## InGa$_2$Al$_2$P$_5$ in Cm, No. 8
r2SCAN+SOC results
hole mass (harmonic mean over directions): 0.318 m_e

## orthorhombic BeSiN$_2$ in Pna2$_1$, No. 33, Pd incorporated on the Si sublattice, 1 out of 16
DFT-HSE06 results
calculated widest gap near the Fermi level: 3.475 eV
calculated gap between filled and empty levels: 1.552 eV
net spin moment of the cell: 2 μB
largest spin moment on one atom: 0.639 μB

## Ba$_2$AuP(11$\bar{2}$0) in R$\bar{3}$m, No. 166, 18.5 Å thick film
DFT-PBEsol results
calculated smallest direct gap: 0.422 eV

## inverse Heusler Fe$_2$CoGe
DFT-r2SCAN results
density of states within about 0.4 eV of the Fermi level: 0.621 states/eV per atom
spin polarisation near the Fermi level: -32.79 %
largest spin moment on one atom: 2.851 μB

## TlAlI4 in P21/c, neutral I vacancy (site 2 of 4), 24-atom cell, from the pure elements
DFT-r2SCAN results
defect formation energy: 2.8 eV

## YCuAs$_2$ in I4/mmm, No. 139
DFT-HSE06 results
remark: doubtful: it includes the strain energy of another functional's geometry
energy of formation: -1.0 eV per atom

## Pd$_7$Cu$_3$ in C2/m, No. 12, neutral Pd vacancy defect (site 1 of 4), 30-atom supercell
r2SCAN+D3(BJ) results
density of states within about 0.4 eV of the Fermi level: 0.968 states/eV per atom

## SrAg$_2$GaSi, (100) slab, ca. 9 Å thick, in the ordered crystal's own setting, outermost Ag sites occupied by Au
DFT-HSE06 results
calculated band gap: 0.0 eV